First-principles data

According to WC, the molybdenum vanadium silicide Mo2VSi2 (space group P4/mbm) (+2.4% equibiaxial strain in (001)) has a DOS near EF (about ±0.2 eV) of 0.871 states/eV per atom.
At the PBEsol level, the zirconium vanadium manganese germanide Zr2VMnGe2 (space group P-4m2) (remark: doubtful) shows a DOS near EF (about ±0.2 eV) of 0.556 states/eV per atom, a spin polarization P close to the Fermi level of 13.10 %, a maximum site-projected spin moment of 1.952 μ_B, a magnetocrystalline anisotropy per atom (positive favours an easy axis over an easy plane) of 0.012 meV atom⁻¹, a MAE density (easy axis if positive) of 0.122 MJ/m³ and a M_orb for the most magnetic atomic species of 0.019 μ_B.
At the PBEsol level, the vanadium silicide VSi (space group P2_13) shows a DOS near EF (about ±0.2 eV) of 0.502 states/eV per atom.
According to r2SCAN, L12 SnPt3 (-2% strain applied along the [111] axis) has a DOS near EF (about ±0.2 eV) of 0.290 states/eV per atom, an average vF of 3.156 10⁵ m/s, a strain energy per atom of 4.081 meV atom⁻¹ and a uniaxial stress (+ tensile, − compressive) of -4.122 GPa.
At the r2SCAN+rVV10 level, intermetallic PtZn2Sn (space group P6_3/mmc) (remark: doubtful: the k-mesh, or the interpolation on it, may be too coarse) shows a DOS near EF (about ±0.2 eV) of 0.211 states/eV per atom.
At the SG4 level, the tantalum vanadium silicide TaV2Si6 (space group C222) shows a DOS near EF (about ±0.2 eV) of 0.491 states/eV per atom.
At the TM level, In6AuNiCoPd (space group Pm) shows a DOS near EF (about ±0.2 eV) of 0.362 states/eV per atom.
At the r2SCAN level, GaTi4C2O (space group P-6m2) shows a DOS near EF (about ±0.2 eV) of 0.360 states/eV per atom.